Calculated properties

Within HSE06, BeZrN$_2$ in P3m1 is found to have a calculated smallest direct band-gap energy E$_g$,dir of 3.61 eV.